{"formula": "Hf15O32Ru", "sg": "P1", "xc": "r2SCAN", "theoretical density [g/cm³]": 10.22, "energy above the convex hull of competing phases [meV/atom]": 49, "cohesion energy [eV per atom]": 7.60}
{"formula": "AlFe2", "sg": "C2/m", "xc": "r2SCAN", "theoretical density [g/cm³]": 6.14, "energy above the convex hull of competing phases [meV/atom]": 45, "cohesion energy [eV per atom]": 4.49, "D(E_F) [per eV per atom]": 0.37}
{"formula": "NpO6Sc2", "sg": "P4_2/mnm", "xc": "r2SCAN", "largest local moment [μB]": 1.02, "saturation magnetization [T]": 0.00, "energy advantage of parallel spin alignment over the best alternative arrangement [meV per magnetic atom]": -1}
{"formula": "CrN32Zr31", "sg": "Pm-3m", "xc": "PBEsol", "average volume per atom [Å^3/atom]": 11.7}
{"formula": "LaO6SbZr", "sg": "P312", "case": "neutral vacancy on the oxygen sublattice (VO)", "xc": "HSE06", "change in total cell magnetization due to one vacancy [μB]": 0.00}
{"formula": "BaGaO6SrTa", "sg": "F-43m", "xc": "r2SCAN", "average volume per atom [Å^3/atom]": 12.7}
{"formula": "Mg2VO3", "sg": "P-3m1", "xc": "HSE06", "theoretical E_gap [eV]": 3.22}
{"formula": "NaGe2N3", "sg": "Cmc21", "case": "neutral N vacancy", "xc": "r2SCAN", "change in total cell magnetization due to one vacancy [μB]": 1}
{"formula": "Ge4SeS3", "sg": "P-1", "case": "Pb on Se's site", "xc": "the study of a defect (r²SCAN+rVV10, against HSE06's band edges)", "defect formation energy E_f (E_F at midgap, most favorable chemical potentials) [eV]": 2.88}
{"formula": "AgCu4Ga3Hg8S16", "sg": "I-4", "xc": "r2SCAN", "theoretical density [g/cm³]": 6.28, "energy above the convex hull of competing phases [meV/atom]": 43, "cohesion energy [eV per atom]": 2.81, "D(E_F) [per eV per atom]": 0.30}
{"formula": "Ti6AlSb", "sg": "Pm-3", "case": "(201) surface", "xc": "PBEsol", "E_surf [J/m²]": 1.89}
{"formula": "Ge64O", "sg": "Cm", "case": "no spin", "xc": "r²SCAN+rVV10", "E_f [eV per atom]": -0.02}
{"formula": "tetragonal palladium monosulfide", "case": "sodium interstitial defect (Na_i)", "xc": "a hydrogen-like model (on r²SCAN's band mass)", "remark": "a hydrogen-like estimate", "donor level below the CBM [eV]": 0.02, "distance of the deepest charge transition level from the closer band edge [eV]": 0.02}
{"formula": "CaHfIr2", "sg": "P4/mmm", "xc": "PBEsol", "theoretical density [g/cm³]": 13.79, "energy above the convex hull of competing phases [meV/atom]": 14, "D(E_F) [per eV per atom]": 0.31}
{"formula": "Co5Sc4Ti", "sg": "P4/mmm", "xc": "r²SCAN+rVV10", "average volume per atom [Å^3/atom]": 14.8}
{"formula": "Cu2S4SnTl2", "sg": "Ibam", "xc": "PBEsol", "shear modulus [GPa]": 13, "elastic modulus (E) [GPa]": 35}
{"formula": "Ca5Ni2Sb", "sg": "I4/mcm", "xc": "PBEsol", "E_f [eV per atom]": -0.39}
{"formula": "Hf2InNb", "sg": "P4/mmm", "case": "(001) face", "xc": "r²SCAN+rVV10", "E_surf [J/m²]": 1.76}
{"formula": "IK3Se", "sg": "Pnma", "xc": "r²SCAN+rVV10", "shear modulus [GPa]": 4, "elastic modulus (E) [GPa]": 12}
{"formula": "AgHg2", "sg": "I4/mcm", "xc": "r²SCAN+rVV10", "elongation of the equilibrium crystal shape": 1.09, "particle flatness (Wulff model)": 1, "area-averaged γ of the equilibrium crystal shape (ECS) [J/m²]": 0.678, "5 nm particle formation energy [eV per atom]": 0.143, "ECS sphericity": 0.97}
{"formula": "BiTh", "sg": "Fm-3m", "xc": "r²SCAN+rVV10", "theoretical density [g/cm³]": 10.85, "energy above the convex hull of competing phases [meV/atom]": 17, "cohesion energy [eV per atom]": 5.19, "D(E_F) [per eV per atom]": 0.80}
{"formula": "Cs2HgTe", "sg": "Fm-3m", "xc": "r2SCAN", "average volume per atom [Å^3/atom]": 45.5}
{"formula": "La17MoO36Sc6", "sg": "P1", "xc": "HSE06", "E_f [eV per atom]": -3.47}
{"formula": "Ni4Sc3Y", "sg": "P2_1/m", "xc": "r2SCAN", "theoretical density [g/cm³]": 5.53, "energy above the convex hull of competing phases [meV/atom]": 30, "cohesion energy [eV per atom]": 4.76, "D(E_F) [per eV per atom]": 0.70}
{"formula": "C15 TaV2", "sg": "Fd-3m", "case": "(111) face", "xc": "LDA", "E_surf [J/m²]": 3.12}
{"formula": "Hg7Se32SnZn24", "sg": "Cm", "xc": "HSEsol", "net magnetic moment μ [μB/atom]": 0.00}
{"formula": "CaZn2(PO4)2", "sg": "P-1", "xc": "r2SCAN", "net magnetic moment μ [μB/atom]": 0.00}
{"formula": "Lu2MgTe4", "sg": "P2/m", "xc": "the study of doping limits (r²SCAN+rVV10, against HSE06's band edges)", "p-type Fermi-level pinning energy above the valence-band maximum [eV]": 0.25, "n-type dopability limit below the conduction-band minimum (CBM) [eV]": -0.34, "higher of the two doping limits, each measured into the gap from its band edge [eV]": 0.25}
{"formula": "Br5Cs3Zn", "sg": "I4/mcm", "case": "(110) face", "xc": "r²SCAN+rVV10", "E_surf [J/m²]": 0.24}
{"formula": "GeMn5Si2", "sg": "Amm2", "xc": "r²SCAN+rVV10", "E_f [eV per atom]": -0.34}
{"formula": "Ge4LiNaO9", "sg": "Pca2_1", "xc": "HSE06", "net magnetic moment μ [μB/atom]": 0.00}
{"formula": "CoPZr2", "sg": "P2_1/m", "xc": "r²SCAN+rVV10", "E_f [eV per atom]": -0.97}